First-principles data

Task: estimate the harmonic transition-state theory on RPBE//rev-vdW-DF2 result for the reaction MoO2(HCl)NCl* → MoO2NCl* + HCl* on Mo/N-terminated β-Mo2N(001) (remark: only an estimate, as no saddle converged).
Answer: log10 k<sub>fwd</sub> (s⁻¹) at 200 °C 11.1, log10 k<sub>fwd</sub> (s⁻¹) at 300 °C 11.2, log10 k<sub>fwd</sub> (s⁻¹) at 400 °C 11.3 and log10 of the reverse rate coefficient in s⁻¹ per surface site at 300 °C, for unit coverages of the reacting species 11.1

Task: estimate the harmonic transition-state theory on r2SCAN+rVV10//rev-vdW-DF2 result for the reaction Ru(dmbd)* → Ru* + dmbd* on Ru(10-11) (dmbd: 2,3-dimethylbutadiene) (remark: the same calculation in rev-vdW-DF2 missed its lab check on barriers; an earlier saddle may be higher).
Answer: log10 k<sub>fwd</sub> (s⁻¹) at 200 °C 7.4, log10 k<sub>fwd</sub> (s⁻¹) at 300 °C 8.3, log10 k<sub>fwd</sub> (s⁻¹) at 400 °C 8.8 and log10 of the reverse rate coefficient in s⁻¹ per surface site at 300 °C, for unit coverages of the reacting species 6.8

Q: What does harmonic transition-state theory on optB88-vdW//rev-vdW-DF2 give for the H-transfer step from adsorbed CH<sub>2</sub>CHCCH to the Mo(111) surface, CH<sub>2</sub>CHCCH* → CH<sub>2</sub>CHCC* + H* (remark: the same calculation in rev-vdW-DF2 missed its lab check on barriers)?
A: The log10 k<sub>fwd</sub> (s⁻¹) at 200 °C is 10.0, the log10 k<sub>fwd</sub> (s⁻¹) at 300 °C is 10.6, the log10 k<sub>fwd</sub> (s⁻¹) at 400 °C is 11.0, the log10 of the reverse rate coefficient in s⁻¹ per surface site at 300 °C, for unit coverages of the reacting species is 5.3 and the log10 of the reactive sticking probability at 300 °C is 0.0.

Task: estimate the harmonic transition-state theory on r2SCAN+rVV10//rev-vdW-DF2 result for the surface reaction CH<sub>3</sub>C(O)<sub>2</sub>CHC(CH<sub>3</sub>)O(ads) → acac(ads) + O(ads) on Ir(211) (acac: acetylacetonate) (remark: the same calculation in rev-vdW-DF2 missed its lab check on barriers).
Answer: log10 k<sub>fwd</sub> (s⁻¹) at 200 °C 10.8, log10 k<sub>fwd</sub> (s⁻¹) at 300 °C 11.2, log10 k<sub>fwd</sub> (s⁻¹) at 400 °C 11.6 and log10 of the reverse rate coefficient in s⁻¹ per surface site at 300 °C, for unit coverages of the reacting species -1.2

Task: estimate the harmonic transition-state theory on rev-vdW-DF2 result for the reaction Rh(EtCp)(cod)* → Rh(cyclo[C(CHCH3)CHCHCHCH])(cod)* + H* on Rh(111) (cod: 1,5-cyclooctadiene) (remark: this method missed its lab check on barriers).
Answer: log10 k<sub>fwd</sub> (s⁻¹) at 200 °C 10.4, log10 k<sub>fwd</sub> (s⁻¹) at 300 °C 10.8, log10 k<sub>fwd</sub> (s⁻¹) at 400 °C 11.1, log10 of the reverse rate coefficient in s⁻¹ per surface site at 300 °C, for unit coverages of the reacting species -5.6 and log10 of the reactive sticking probability at 300 °C 0.0

Q: What does harmonic transition-state theory on RPBE//rev-vdW-DF2 give for the formation of SiH<sub>3</sub>SiH<sub>2</sub>* and HCl* from Si<sub>2</sub>H<sub>6</sub>* and Cl* on the silicon-terminated TiSi(210) surface (indexed with b < c < a) (remark: an adsorbate has partly split; the barrier may be too low, as DFT didn't follow the whole path; the barrier may be far too high, as the path may not begin at the reactant's lowest pose)?
A: The log10 of the forward rate constant in s⁻¹ at 200 °C, per site at unit coverages is -6.8, the log10 of the forward rate constant in s⁻¹ at 300 °C, per site at unit coverages is -3.2 and the log10 of the forward rate constant in s⁻¹ at 400 °C, per site at unit coverages is -0.6.

Task: estimate the harmonic transition-state theory on r2SCAN+rVV10//rev-vdW-DF2 result for the step in which adsorbed TiBr<sub>4</sub> and adsorbed AlH<sub>3</sub> react to give adsorbed AlH<sub>3</sub>Br and adsorbed TiBr<sub>3</sub> on Al-terminated Al<sub>3</sub>Ti(110) (remark: the same calculation in rev-vdW-DF2 missed its lab check on barriers; may include the slab's own magnetism; the program warned about an electronic state).
Answer: log10 of the forward rate constant in s⁻¹ at 200 °C, per site at unit coverages 7.3, log10 of the forward rate constant in s⁻¹ at 300 °C, per site at unit coverages 8.2, log10 of the forward rate constant in s⁻¹ at 400 °C, per site at unit coverages 8.8 and log10 of the reverse rate coefficient in s⁻¹ per surface site at 300 °C, for unit coverages of the reacting species 7.5

Task: estimate the harmonic transition-state theory on RPBE//rev-vdW-DF2 result for the reaction CH3C(CH2)NCCH3* → CH3CNC(CH2)CH2* + H* on Al-terminated θ-CuAl2(001).
Answer: log10 k<sub>fwd</sub> (s⁻¹) at 200 °C 0.7, log10 k<sub>fwd</sub> (s⁻¹) at 300 °C 2.9, log10 k<sub>fwd</sub> (s⁻¹) at 400 °C 4.4 and log10 of the reverse rate coefficient in s⁻¹ per surface site at 300 °C, for unit coverages of the reacting species 4.6

Q: What does harmonic transition-state theory on optB88-vdW//rev-vdW-DF2 give for the reaction SiClI2* → SiI2* + Cl* on Si-terminated Mo3Si(110) (remark: the same calculation in rev-vdW-DF2 missed its lab check on barriers)?
A: The log10 k<sub>fwd</sub> (s⁻¹) at 200 °C is 6.3, the log10 k<sub>fwd</sub> (s⁻¹) at 300 °C is 7.4, the log10 k<sub>fwd</sub> (s⁻¹) at 400 °C is 8.2 and the log10 of the reverse rate coefficient in s⁻¹ per surface site at 300 °C, for unit coverages of the reacting species is 9.0.

Task: estimate the harmonic transition-state theory on RPBE//rev-vdW-DF2 result for the Rh(CH<sub>2</sub>CHCH<sub>2</sub>)(CO)<sub>2</sub>* → Rh(CH<sub>2</sub>CHCH<sub>2</sub>)(CO)* + CO* reaction on silicon-terminated MnP-type RhSi(011) (axes b < a < c).
Answer: log10 k<sub>fwd</sub> (s⁻¹) at 200 °C 9.4, log10 k<sub>fwd</sub> (s⁻¹) at 300 °C 10.1, log10 k<sub>fwd</sub> (s⁻¹) at 400 °C 10.6, log10 of the reverse rate coefficient in s⁻¹ per surface site at 300 °C, for unit coverages of the reacting species 5.2 and log10 of the reactive sticking probability at 300 °C -0.9

Task: estimate the harmonic transition-state theory on rev-vdW-DF2 result for the reaction TiBr4* + SiCl3* → TiBr3* + SiBrCl3* on Si/Ti-terminated C54-TiSi2(131) (axes a < b < c) (remark: this method missed its lab check on barriers; close to its periodic image, so may depend on the cell's size; further bonds break past the saddle).
Answer: log10 of the forward rate constant in s⁻¹ at 200 °C, per site at unit coverages -4.4, log10 of the forward rate constant in s⁻¹ at 300 °C, per site at unit coverages -1.1, log10 of the forward rate constant in s⁻¹ at 400 °C, per site at unit coverages 1.1 and log10 of the reverse rate coefficient in s⁻¹ per surface site at 300 °C, for unit coverages of the reacting species 13.1

Task: estimate the harmonic transition-state theory on rev-vdW-DF2 result for the reaction SiF2CH3* → CH3* + SiF2* on Si-terminated TaSi2(10-12) (remark: this method missed its lab check on barriers).
Answer: log10 k<sub>fwd</sub> (s⁻¹) at 200 °C 5.3, log10 k<sub>fwd</sub> (s⁻¹) at 300 °C 6.5, log10 k<sub>fwd</sub> (s⁻¹) at 400 °C 7.4 and log10 of the reverse rate coefficient in s⁻¹ per surface site at 300 °C, for unit coverages of the reacting species 7.6

Task: estimate the harmonic transition-state theory on r2SCAN+rVV10//rev-vdW-DF2 result for the reaction Al(CH3CH(CH2)CH3)2(N(CH3)2)* → Al(CH3CH(CH2)CH3)(N(CH3)2)* + CH3CH(CH2)CH3* on Al-terminated Al3Ta(110) (remark: the same calculation in rev-vdW-DF2 missed its lab check on barriers; the saddle is mainly another motion than the bond's breaking).
Answer: log10 k<sub>fwd</sub> (s⁻¹) at 200 °C 10.9, log10 k<sub>fwd</sub> (s⁻¹) at 300 °C 11.2, log10 k<sub>fwd</sub> (s⁻¹) at 400 °C 11.4, log10 of the reverse rate coefficient in s⁻¹ per surface site at 300 °C, for unit coverages of the reacting species 10.0 and log10 of the reactive sticking probability at 300 °C 0.0

Task: estimate the harmonic transition-state theory on optB88-vdW//rev-vdW-DF2 result for the dissociation of adsorbed MoO<sub>2</sub>Cl<sub>2</sub> into adsorbed MoOCl<sub>2</sub> and O on Cl-covered, Si-terminated tetragonal MoSi<sub>2</sub>(112) (8.1 Cl nm⁻²) (cell cross-section 1.24 nm^2) (remark: the same calculation in rev-vdW-DF2 missed its lab check on clean surfaces' barriers; the surface itself rearranges; the layer rearranges into a higher form than its reference, and a lower one may exist; it may split as it lands; the layer has a lower arrangement that the search missed; may include a further rebuilding of the surface; may be too fast, as any rise to the separated fragments isn't counted).
Answer: log10 k<sub>fwd</sub> (s⁻¹) at 200 °C 9.1, log10 k<sub>fwd</sub> (s⁻¹) at 300 °C 9.8 and log10 k<sub>fwd</sub> (s⁻¹) at 400 °C 10.3

Q: What does harmonic transition-state theory on RPBE//rev-vdW-DF2 give for the reaction Co(iPr-amd)* → Co(CH3CH(CH3)NC(CH2)NCH(CH3)CH3)* + H* on Si-terminated CoSi2(111) (iPr-amd: N,N'-diisopropylacetamidinate)?
A: The log10 k<sub>fwd</sub> (s⁻¹) at 200 °C is -6.0, the log10 k<sub>fwd</sub> (s⁻¹) at 300 °C is -2.7, the log10 k<sub>fwd</sub> (s⁻¹) at 400 °C is -0.4 and the log10 of the reverse rate coefficient in s⁻¹ per surface site at 300 °C, for unit coverages of the reacting species is 8.0.